First-principles data

Within r2SCAN+D4, KLa3NiPtTe3 in R-3m is found to have an atomic volume of 31 Å³/atom.
ZnSc$_{2}$Te(010) surface in Cmcm, no. 63 was studied in r²SCAN, where its vacuum work function equals 3.9 eV.
Within r2SCAN+rVV10, Ba$_{4}$Te$_{3}$ in Pm$\bar{3}$m, no. 221 is found to have an elongation of the Wulff polyhedron of 1, a flatness of the Wulff construction of 1, a surface energy weighted by Wulff facet area fractions of 0.36 J m⁻² and a formation energy ΔE$_{f}$ for a 5 nm crystallite of -1.586 eV atom⁻¹.
GaNbGe in Fdd2, no. 43 was studied in r²SCAN, where its ρ equals 8.00 g cm⁻³, its formation energy with respect to competing phases equals 26 meV per atom, its cohesive energy (E$_{coh}$) equals 4.72 eV atom⁻¹ and its density of states at the Fermi level equals 0.30 per eV per atom.
Within r²SCAN, Cr$_{5}$Ge$_{3}$ in Cc, no. 9 is found to have an incompressibility of 76 GPa.
Within r2SCAN+rVV10, Y4Si9 in P-6 is found to have an atomic volume of 20 Å³/atom.
Within r²SCAN, TaInSrBaO$_{6}$ in I$\bar{4}$, no. 82 is found to have an atomic volume of 14 Å³/atom.
Within r²SCAN, InVO4 in P-1 is found to have a ρ of 5.61 g cm⁻³ and a cohesive energy (E$_{coh}$) of 5.30 eV atom⁻¹. Experimentally, InVO4 (phase not stated) has a density of 4.61 g/cm³ (crystalline phase).
Within HSE, ordered Sc$_{0.25}$Al$_{0.75}$N in P3m1, no. 156 is found to have an atomic volume of 11 Å³/atom.
AlAu$_{6}$Se$_{2}$ in P2$_{1}$/m, no. 11 was studied in GGA-PBEsol, where its ρ equals 12.67 g cm⁻³, its formation energy with respect to competing phases equals 134 meV per atom and its density of states at the Fermi level equals 0.26 per eV per atom.
Within HSE, La$_{2}$PbTeO$_{8}$ in P$\bar{1}$, no. 2 is found to have a calculated E$_{g}$^dir of 2.91 eV.
ZrCu$_{4}$Te$_{4}$ in I$\bar{4}$2m, no. 121 was studied in a search for surface states (r2SCAN+rVV10), where its calculated surface band gap equals 1.25 eV.
Within r²SCAN, Lu$_{3}$As$_{5}$O$_{12}$(10$\bar{1}$1) surface in R3, no. 146 (remark: perhaps lowered by a distortion) is found to have a specific surface energy of 0.8 J m⁻².
Within r²SCAN, Al$_{5}$O$_{10}$As in P1, no. 1 is found to have an E$_{form}$ of -2.9 eV atom⁻¹.
Within r²SCAN, Pt6CuGa in Fm-3m is found to have an E$_{form}$ of -0.3 eV atom⁻¹.
Np4CN3 in Pm-3m was studied in r²SCAN, where its ρ equals 13.33 g cm⁻³ and its cohesive energy (E$_{coh}$) equals 6.15 eV atom⁻¹.